DFT results

| crystal | symmetry | theory | remark | net moment [μB per atom] |
|---|---|---|---|---|
| LaMnRhO<sub>4</sub> | P-1 | r²SCAN+U | the magnetic order is undecided | 0.3 |
| Fe2OsAl | Pmmm | r2SCAN meta-GGA | - | 0.0 |
| Ga<sub>3</sub>AlO<sub>6</sub> | Cm | r2SCAN meta-GGA | - | 0.0 |
| B<sub>6</sub>P | Cmcm | r2SCAN meta-GGA | - | 0.0 |
| In2Al | P-1 | r2SCAN meta-GGA | - | 0.0 |
| monoclinic TiO | - | r²SCAN+U | - | 0.0 |
| K<sub>2</sub>Cu<sub>4</sub>Fe<sub>2</sub>S<sub>5</sub> | I4/mmm | DFT (PBEsol) | - | 0.0 |
| NaBa<sub>3</sub>Sc<sub>2</sub>InAs<sub>2</sub>O<sub>5</sub> | I-4m2 | r2SCAN meta-GGA | - | 0.0 |